Calculated properties

Task: estimate the GGA-PBEsol result for Y- and Ta-codoped o-HfO$_{2}$ (Pca2₁), Y at 6.25% and Ta at 6.25% of the cation sublattice (stress-free, one quasi-random Hf28Y2Ta2O64 cell) (remark: not checked against measurements).
Answer: Hill-averaged bulk modulus 215 GPa and Hill-averaged shear modulus 110 GPa

Q: What does r2SCAN+rVV10 give for polar o-ZrO$_{2}$ with 6.25% of the cations replaced by Er and 1.56% of the O sites left vacant as compensation (stress-free, one quasi-random Zr30Er2O63 cell) (remark: not checked against measurements)?
A: The Hill-averaged bulk modulus is 208 GPa and the Hill-averaged shear modulus is 100 GPa.

Q: What does HSE give for polar Pca2₁ ZrO$_{2}$ with cation-site Ta and anion-site N fractions of 3.12% and 1.56% respectively (stress-free, one quasi-random Zr31TaO63N cell) (remark: not checked against measurements)?
A: The Hill-averaged bulk modulus is 208 GPa and the Hill-averaged shear modulus is 109 GPa.

Q: What does r2SCAN+rVV10 give for tetragonal Hf$_{0.5}$Zr$_{0.5}$O$_{2}$:Sc,Ta (P42/nmc, 3.12% Sc and 3.12% Ta relative to all cations) (stress-free, one quasi-random Hf15Zr15ScTaO64 cell) (remark: not checked against measurements)?
A: The Hill-averaged bulk modulus is 198 GPa and the Hill-averaged shear modulus is 67 GPa.

Q: What does r2SCAN+rVV10 give for polar o-HfO$_{2}$ with 3.12% of the cations replaced by Be and 1.56% of the O sites left vacant as compensation (stress-free, one quasi-random Hf31BeO63 cell) (remark: not checked against measurements)?
A: The Hill-averaged bulk modulus is 212 GPa and the Hill-averaged shear modulus is 112 GPa.

Q: What does HSE give for polar o-HfO$_{2}$ with 12.5% of the cations replaced by Dy and 3.12% of the O sites left vacant as compensation (stress-free, one quasi-random Hf28Dy4O62 cell) (remark: not checked against measurements)?
A: The Hill-averaged bulk modulus is 201 GPa and the Hill-averaged shear modulus is 93 GPa.

Q: What does HSE give for polar Pca2₁ Hf$_{0.5}$Zr$_{0.5}$O$_{2}$ with cation-site Ga and anion-site F fractions of 6.25% and 3.12% respectively (stress-free, one quasi-random Hf15Zr15Ga2O62F2 cell) (remark: not checked against measurements)?
A: The Hill-averaged bulk modulus is 191 GPa and the Hill-averaged shear modulus is 100 GPa.

Q: What does r2SCAN+rVV10 give for monoclinic (P21/c) ZrO2 with Be on 6.25% of the cation sites and compensating vacancies on 3.12% of the O sites (stress-free, one quasi-random Zr30Be2O62 cell) (remark: not checked against measurements)?
A: The Hill-averaged bulk modulus is 191 GPa and the Hill-averaged shear modulus is 84 GPa.